Computed values

When the reaction Ge-Se + HBr → Ge-Br + H-Se of one molecule with one Ge-Se bond in GeSe2 in the amorphous state (at one 2.51 Å bond picked as typical, with the attacked Ge bonded to 3 Se and 1 Ge, and the leaving Se to 3 Ge at angles of 105° and 111° to the bond) is calculated with r²SCAN+rVV10 (remark: not checked against measurements; a learned potential made the glass), the E(pre-reaction complex) − E(empty glass) − E(free molecule) is -0.50 eV.

We ran r2SCAN on Fe on the O site (Fe_{O}) in IrO2 (iridium oxide) [P42/mnm, no. 136] and found that its q_Bader(Fe) is 1.02 e, its magnetic moment on the Fe atom is 3.08 μB, its trace of the relaxation volume tensor is 7.3 Å^3, its d_min(Fe-O) is 2.03 Å and its d_min(Fe-Ir) is 2.28 Å.

We ran HSE06-D3(BJ)//r²SCAN+rVV10 on the reaction Zr* + 4 F* + 3 HI(g) → Zr vacancy + ZrFI3(g) + 3 HF(g) at a top Zr atom (originally bonded to 6 F) on β-ZrF4(-111) (1.80 nm² cell) (remark: r2SCAN+rVV10 missed its lab check on which materials etch) and found that its ΔE_overall per atom removed is 3.03 eV.

When the reactant-complex minimum on the gas-phase potential energy surface for the protolysis ScBr3 + CH3C(O)OH → Sc(CH3C(O)O)Br2 + HBr (singlet) is calculated with PBE0-D3(BJ)//ωB97X-D3(BJ) (remark: not checked against measurements), the relative enthalpy at 298 K (vs. separated reactants) is -166.6 kJ mol⁻¹.

We ran r2SCAN on H diffusion along the Σ11 (113)[1-10] symmetric tilt grain boundary in bcc Mo (remark: this method missed its lab check) and found that its E(substitutional H) − E(most stable H state there) is 1.20 eV and its energy of the H interstitial relative to the lowest-energy H configuration there is 0.00 eV.

When the aqueous cleavage of the Si-N bond of Si(NH2)2(OH)-N(SiH3)2 (a cluster model of silicon nitride) by H3PO4 with H3O⁺ (3 further explicit waters, etchant at 1 mol/L, its parts already together, associative path) is calculated with LC-ωPBE-D3(BJ)/SMD//B3LYP-D4 (remark: this method missed its lab check), the Gibbs energy change ΔG for forming the prereaction complex from the separated reactants at 25 °C is -20.4 kJ mol⁻¹, the ΔG for forming the first intermediate, an adduct, from the separate reactants at 25 °C is -36.9 kJ mol⁻¹, the G(TS2) − G(separated reactants) for H transfer at 25 °C is -35.9 kJ mol⁻¹, the relative Gibbs energy of the adduct INT2 (25 °C, separated reactants as zero) is -77.8 kJ mol⁻¹, the TS3 free energy relative to the reactants at infinite separation (Si-O bond-forming step with H transfer, T = 25 °C) is -54.8 kJ mol⁻¹ and the ΔG(separated reactants → adduct IM3) at 25 °C is -67.0 kJ mol⁻¹.

We ran r2SCAN on an N vacancy near the interface of SiO2 on the polar faces of GaN (3.9 Å into the GaN from interface 1, the Ga face, (0001), of GaN against SiO2) (remark: one site in one model; shallow levels aren't counted) and found that its lowest-energy charge state with the Fermi level at the GaN valence band edge is 1 e and its q (E_F at GaN CBM) is 0.00 e.

We ran r2SCAN on H interstitial near Si3N4 on both polar faces of Al0.25Ga0.75N (0.1 Å into the amorphous Si3N4 from interface 2, the N face, (000-1), of Al0.25Ga0.75N against Si3N4, bonded to 1 N at charge +1, bonded to 1 Si at charge -1) (remark: one site in one model; the H stays a proton, with its electrons on the stack's own atoms; the same calculation in HSE06 missed its lab check) and found that its spacing of the (q/q−1) and (q+1/q) charge transition levels, U_eff = ε(q/q−1) − ε(q+1/q), at q = 0 is -0.97 eV.

We ran HISS on interstitial gallium near the interface between amorphous HfO2 and the underlying amorphous In3GaZn2O8 (3.5 Å into the amorphous HfO2 from interface 1, bonded to 5 O at charge +3, bonded to 1 Hf + 3 O at charge +1) (remark: one site in one model; shallow levels aren't counted) and found that its Fermi-level-independent charge state in the band gap of amorphous In3GaZn2O8 is 3 e.

We ran r²SCAN+rVV10 on Zn-doped polar orthorhombic Hf0.5Zr0.5O2 (Pca2₁) with Zn on 3.12% of cation sites and charge-compensating vacancies on 1.56% of O sites ((111) film at +2% biaxial strain, one quasi-random Zr16Hf15ZnO63 cell, lowest unconstrained path found for polarization reversal in 32 formula units) and found that its volume per cation site at the transition state is 33.95 Å^3 and its calculated band gap (at the transition state) is 4.37 eV.

We ran r²SCAN+rVV10 on a surface Ga atom (bonded to 4 O, and to N of the adsorbate; 1.9 Å below the adsorbate-free surface's top heavy atom) beside the adsorbed product of the step OH* + NH3 → NH2* + H2O on hydroxylated β-Ga2O3(010), with 5.8 terminal OH and 5.8 bridging OH per nm² (coverage 0.73 per nm²) (remark: the product may have lower forms) and found that its distance from Ga to its nearest bonded O neighbour is 1.88 Å, its largest bonded Ga–O distance is 2.09 Å and its length of the Ga-N bond to the adsorbed species is 1.91 Å.

When one impact of a neutral 50 eV Ar atom on Si3N4 (amorphous, rearranged, with NH2 and NH) (incident at 75° from the normal, on a line that passes 0.93 Å from H 0.8 Å below the top and 1.55 Å from N 1.4 Å below the top, slab at 0 K, depths below the host's highest atom, negative above it) is calculated with r²SCAN molecular dynamics (remark: one trajectory, not a mean; a learned potential made the glass), the slab kinetic energy at 22.6 fs is 2.49 eV, the slab kinetic energy at 27.2 fs is 3.05 eV, the slab kinetic energy at 54.4 fs is 3.19 eV, the slab kinetic energy at 81.6 fs is 4.23 eV, the slab kinetic energy at 108.7 fs is 3.78 eV and the slab kinetic energy at 135.8 fs is 3.61 eV.

We ran RPBE at r²SCAN's lattice on W on Hf's site next to interstitial H in HfZrO4 [Pc] (polar orthorhombic phase, Hf and Zr in alternate (001) planes, charge -2, C1 symmetry) and found that its bond length r(H–W) in the defect centre is 1.714 Å.

We ran HSE06 on an O vacancy near the interface of amorphous La2O3 on amorphous HfO2 (0.4 Å into the amorphous La2O3 from interface 2, at a site bonded to 1 Hf + 3 La) (remark: one site in one model; this method missed its lab check) and found that its isotropic hyperfine coupling constant A_iso of the 177Hf nucleus with the most spin density, charge state +1 is 189.5 MHz.

When the N–Al complex (N_{O}–Al_{Y}) in C-type Y2O3 (charge +3, C1 symmetry, local vibrational mode: the 4th highest of 6, mainly a stretch of O-Al) is calculated with r2SCAN, the squared amplitude of the normalised mass-weighted eigenvector on one O atom at a distance of 1.78 Å from the defect Al is 0.38, the mode kinetic energy fraction on the defect Al is 0.33, the squared amplitude of the normalised mass-weighted eigenvector on one O atom at a distance of 1.77 Å from the defect Al is 0.09, the squared amplitude of the normalised mass-weighted eigenvector on one O atom at a distance of 1.76 Å from the defect Al is 0.05, the mode kinetic energy fraction on the defect N is 0.02 and the tilt of the defect Al atom's oscillation direction away from ⟨110⟩ is 6 degrees.

When BeTe (beryllium telluride) [F-43m, no. 216] (in shear on (111) along [1-10], other stresses relaxed) is calculated with r2SCAN (remark: this method missed its lab check), the ideal shear strength (first maximum of the true stress) is 7.88 GPa and the τ_ideal/G is 0.218.

When N-on-O substitutional defect near the amorphous SiO2/amorphous InGaZnO4 heterointerface (0.8 Å into the amorphous InGaZnO4 from interface 1, at a site bonded to 1 Ga + 1 In + 1 Si) is calculated with HISS (remark: one site in one model; a metastable level in HSE06; the glass itself may hold the carrier; the same calculation in HSE06 missed its lab check), the trap energy E_T − E_V for the 0/-1 transition, with respect to the a-InGaZnO4 valence band is 2.79 eV.

When a surface Si atom (bonded to 3 C, and to N of the adsorbate; level with the adsorbate-free surface's top heavy atom; one of 3 alike) beside intact adsorbed Hf(NMe2)4 on unterminated 4H-SiC(11-20) surface (coverage 0.93 per nm²) is calculated with r²SCAN ΔSCF on r²SCAN+rVV10 geometries (remark: its lab check passed, but had no case like this; partly dissociated, with a bond stretched by over 18%), the BE(Si 2p3/2) relative to E_vac of the surface prior to adsorption (single-line experimental calibration) is 105.69 eV, the XPS chemical shift of Si 2p3/2 from the substrate component is 0.16 eV, the Si 2p3/2 BE shift from the substrate line (initial-state part only) is 0.02 eV and the ΔBE_final(Si 2p3/2) vs. substrate peak is 0.14 eV.

When the reaction NiCp2(g) + 43/2 O3(g) → Ni(s) + 10 CO2(g) + 7/2 H2(g) + 43/2 O2(g) + 3/2 H2O(g) is calculated with CCSD(T) with measured sublimation enthalpies, the change in enthalpy on reaction, ΔH, at 298 K is -80.70 eV.

When MoOCl3(ads) → MoCl3(ads) + O(ads) on Si-terminated Mo5Si3(110) is calculated with optB88-vdW//rev-vdW-DF2 (remark: the same calculation in rev-vdW-DF2 missed its lab check; the barrier may be far too high, as the path may not begin at the reactant's lowest pose), the apparent activation barrier, referenced to the gas-phase reactant is -2.63 eV.

When Rh on La's site in rhombohedral LaAlO3 [R-3c] (with the pure elements as reservoirs) is calculated with HSE06 (remark: a hybrid suits this metal reservoir poorly; not checked against measurements), the formation energy (charge -2, Fermi level at VBM) is 15.10 eV and the formation energy (charge -3, Fermi level at VBM) is 20.32 eV.

When an In vacancy near the interface of Al2O3 on As-terminated In0.5Ga0.5As(001) (2.3 Å into the In0.5Ga0.5As from interface 2, the lower As-terminated (001) face of In0.5Ga0.5As against Al2O3, at a site bonded to 4 As) is calculated with HSE06 (remark: one site in one model; this method missed its lab check), the isotropic hyperfine coupling constant A_iso of the 75As nucleus with the most spin density, charge state -2 is -26.1 MHz.

When a Zn atom (neighbours O at 1.88, 1.95, 2.00 and 2.07 Å; nearest metal Ga at 2.98 Å; 2.33 Å from the defect) at interstitial H (charge +1; as a hydroxyl; nearest metals Ga at 2.3 Å, Zn at 2.3 Å, Ga at 2.6 Å, Ga at 2.7 Å and Ga at 2.8 Å) in amorphous ternary oxide containing gallium and zinc in a mole ratio of 5 to 1 is calculated with r2SCAN (remark: not checked against measurements; a learned potential made the glass; includes a lasting rearrangement of the glass; without the cell's charged background, about 0.2 eV higher per unit of positive charge; with the core hole its sign may differ), the Zn 1s binding energy shift in the initial-state approximation, relative to the Zn mean in the pristine film is -0.01 eV and the initial-state Zn 1s core-level shift (CLS) from the same atom's binding energy in the pristine structure is 0.38 eV.

When a Ga atom (bonded to 5 O; 3.87 Å from the defect) at an O vacancy holding two H (charge 0; as two H on metals; the missing O was bonded to 1 In and 2 Ga; nearest metals Ga at 2.0 Å, In at 2.0 Å, Ga at 2.4 Å, Ga at 3.0 Å and Ga at 3.2 Å) in amorphous ternary oxide containing indium and gallium in a mole ratio of 1 to 5 is calculated with r2SCAN (remark: not checked against measurements; a learned potential made the glass; with the core hole its sign may differ), the Ga 1s binding energy shift in the initial-state approximation, relative to the Ga mean in the pristine film is -0.09 eV and the initial-state Ga 1s core-level shift (CLS) from the same atom's binding energy in the pristine structure is 0.24 eV.